Computed values

| crystal | space group | functional | result |
|---|---|---|---|
| InAl2BSb4 | R3m, rhombohedral | r2SCAN | crystal density 4.928 g/cm3; average nearest-neighbor distance 2.552 Å; a-axis lattice constant 4.282 Å; c 42.44 Å; mean first-shell distance ⟨R⟩ for the Sb site 2.613 Å |
| Pt2Si3Ge | Pm, monoclinic | r2SCAN | crystal density 9.233 g/cm3; average nearest-neighbor distance 2.401 Å; a-axis lattice constant 5.656 Å; b-axis lattice constant 2.854 Å; c 6.095 Å; angle β between the conventional lattice vectors a and c 90.93 ° |